crystal, space group, system, theory, remark, result
SnSSe, P-3m1, +1.5% biaxial strain in the (0001) plane, PBE+D3(BJ), -, strain-induced change in total energy 4.146 meV atom⁻¹; mean biaxial stress (tension positive) 1.800 GPa
wurtzite AlSb, P63mc, -1% biaxial strain in the (11-20) plane, SevenNet-l3i5 (machine-learned potential), -, strain-induced change in total energy 1.377 meV atom⁻¹; mean biaxial stress (tension positive) -0.735 GPa
NiAs-type MoN, P6_3/mmc, +0.75% [0001] uniaxial strain, GGA-PBE, doubtful, strain-induced change in total energy 1.013 meV atom⁻¹
SnGe2Si3N8, C2, "+2% biaxial strain in the (001) plane, other dimensions held", SevenNet-l3i5 (machine-learned potential), -, strain-induced change in total energy 13.27 meV atom⁻¹; mean biaxial stress (tension positive) 9.042 GPa
TiPtSi, Pnma, +1.6% biaxial strain in the (001) plane, r²SCAN, -, strain-induced change in total energy 8.227 meV atom⁻¹; mean biaxial stress (tension positive) 5.352 GPa
C2 Si1 Ti1, P6_3mc, "under biaxial strain of +2% in the (0001) plane, other dimensions fixed", PET-OMAD-S (machine-learned potential), -, strain-induced change in total energy 11.92 meV atom⁻¹; mean biaxial stress (tension positive) 7.801 GPa
Mn1 P1 Te3, -, "two-dimensional structure, biaxially strained in plane by -3%", LDA, doubtful, strain-induced change in total energy 19.90 meV atom⁻¹
RuCo4Si10, I4/mmm, -1% biaxial strain in the (001) plane, PET-OMat-S (machine-learned potential), -, strain-induced change in total energy 1.668 meV atom⁻¹; mean biaxial stress (tension positive) -1.915 GPa